Within PBE0-D3(BJ)/SMD//B3LYP-D4 with 12 explicit outer waters, the aqueous reduction reaction [Co(C3H4N2)(H2O)5]³⁺ + e⁻ ⟶ [Co(C3H4N2)(H2O)5]²⁺ (ligand, in any protonation state: imidazole) (remark: the method's mean absolute error on like measurements is 0.19 V; a species may have a lower form) is found to have a standard reduction potential vs. SHE of 1.71 V.
The (W(Hf) + Al(Hf)) complex in ZrHfO4 (space group Pc) (polar orthorhombic phase, Hf and Zr in alternate (001) planes, charge -2, spin 3/2, about C1 symmetry, nucleus: Al with 6 O at 1.87 to 2.12 Å, part of the defect, 3.71 Å from the atom with the most spin) was studied in r²SCAN on HSE06 geometries (remark: the isotropic part lacks core polarization), where its isotropic ²⁷Al HFCC equals 1.66 MHz and its axial part b of the aluminum-27 hyperfine interaction (A∥ = A_iso + 2b) equals 0.44 MHz.
Within DFT (r2SCAN), an H atom (of a hydroxyl; nearest O at 0.977 and 2.07 Å; its O has Zn at 2.04 Å (which has 4 O), Zn at 2.06 Å (4 O), Zn at 2.09 Å (4 O)) at interstitial H (charge -1; as a hydroxyl; nearest metals Zn at 2.4 Å, Zn at 2.4 Å, Zn at 2.5 Å, Zn at 2.6 Å and Zn at 2.6 Å) in a-In-Zn-O (cation ratio In:Zn = 1:5) (remark: such values missed their lab check, which had only other elements; a learned potential made the glass; it may ionize in a larger cell; metals trap two of the electrons, and in HSE06 such forms are almost never as stable as charge +1; includes a lasting rearrangement of the glass) is found to have a ²H quadrupole coupling constant C_Q of 0.259 MHz and a quadrupole asymmetry parameter η of 0.01.
Within DFT (PBEsol), the band of the antisymmetric Ge-Si stretch of SiH bonded to two Ge and Si (mixed with the motion of the slab's own bonds; one mode per cell) at the reacting site after the step SiH2* → SiH* + H* (bridging neighbouring atoms of two dimers in one row (Ge and Ge)) on Si(001)-2×1 with the top layer replaced by Ge, clean elsewhere (in-plane cell area of 2.4 nm²) (remark: the product may have lower forms) is found to have a wave number (harmonic) of 332 cm-1.
An O atom (neighbours Ga at 1.84 Å (which has 4 O), Zn at 1.91 Å (4 O), Zn at 2.07 Å (4 O); 2.6 Å from the defect) at interstitial H (charge -1; as H on metal; nearest metals Zn at 1.6 Å, Zn at 1.8 Å, Ga at 2.5 Å, Zn at 3.1 Å and Zn at 3.3 Å) in amorphous phase of In-Ga-Zn-O with 1:3:6 cation stoichiometry was studied in DFT (r2SCAN) (remark: not checked against measurements; a learned potential made the glass; usually not the lowest form at this charge; without the cell's charged background, about 0.2 eV higher per unit of positive charge; with the core hole its sign may differ), where its O 1s BE shift (initial state only) vs. mean O BE of the defect-free film equals -0.39 eV and its change in the atom's initial-state O 1s binding energy on introducing the defect equals -0.84 eV.
Tc(Ge) in diamond-cubic Ge (lowest formation energy configuration for each q) was studied in DFT (r2SCAN), where its relaxation volume of the defect with charge -1, electron chemical potential at the VBM equals -1.2 Å3, its relaxation volume of the defect with charge -1, electron chemical potential at the CBM equals -8.6 Å3, its strain derivative of the defect formation energy, dE_f/dε, for biaxial tension in the (001) plane, q = -1, EF at the VBM equals 7 meV/% and its dE^f/dε under [110] uniaxial tension, charge state -1, EF = EV equals 3 meV/%.
Within PBEsol on HSE06 geometries, the (Li(Ga) + Fe(Ga)) complex in beta-Ga2O3 (space group C2/m) (charge -1, spin 2, on the Ga site with 4 O at a mean 1.84 Å and the Ga site with 6 O at a mean 2.00 Å, about C1 symmetry, nucleus: Fe with 6 O at 1.70 to 2.12 Å, part of the defect and with the most spin) is found to have a Voronoi spin population of the atom of 3.117 electrons.
Within ωB97M(2) with measured sublimation enthalpies and rev-vdW-DF2's formation energy of the solid, the reaction NiCp2(g) + SiCl4(g) + 3 H2(g) → NiSi(s) + 2 CpH(g) + 4 HCl(g) (remark: the same calculation in ωB97M-V missed its lab check) is found to have an enthalpy change of the reaction at 298 K of 2.11 eV.
Within r²SCAN+rVV10, the band of the Mo-Cl stretch of Cl bonded to Mo (mixed with the skeletal bend at Mo bonded to Cl and three O; one mode per cell) at the reacting site after the step O-SiMe3* + MoO2Cl2 → O-MoO2Cl* + SiMe3Cl (earlier: SiMe3(NMe2) binds at O-H and loses NMe2 as HNMe2) on α-cristobalite SiO2(101) slab bearing 4.9 single silanols (≡Si-OH) per square nanometer of surface (in-plane cell area of 1.6 nm²) (remark: the product may have lower forms; less sure, as it couples to atoms that were held) is found to have a contrib. of named motion to band of 60 %.
Within HSE06 ΔSCF on r²SCAN geometries, the (V(O) + N(O)) complex in rhombohedral AlLaO3 (space group R-3c) (charge +1, atom: N with 2 Al at 1.86 to 1.95 Å and 4 La at 2.56 to 2.75 Å, part of the defect) (remark: such values missed their lab check) is found to have a N 1s core-level shift with respect to N_O in the -1 charge state of 0.61 eV.
Within DFT (r2SCAN), Hf replacing Ti at the peak of the γ-surface path for a 1/3[-12-10] displacement on (10-10) in hexagonal Ti (space group P6_3/mmc) (remark: this method probably overstates the magnetism) is found to have a nearest-neighbor distance of Hf on the site nearest the fault plane of 2.753 Å and a Hf nearest-neighbour distance far from the fault plane of 2.916 Å.
Within HISS, O-deficient site (V_O) with 2 H added, close to the a-ZrO2/a-SiO2 interface (depth in a-ZrO2 = 0.3 Å, relative to interface 1) (remark: one site in one model; not checked against measurements) is found to have an Eb relative to 2 free H atoms (positive if bound), at fixed charge q = +1 of 4.47 eV, an Eb relative to 2 free H atoms (positive if bound), at fixed charge q = 0 of 5.30 eV, an Eb relative to 2 free H atoms (positive if bound), at fixed charge q = -1 of 5.41 eV, an Eb relative to 2 free H atoms (positive if bound), at fixed charge q = -2 of 5.86 eV and a −ΔE for the capture of 2 free H atoms, EF at the CBM of a-ZrO2 of 5.86 eV.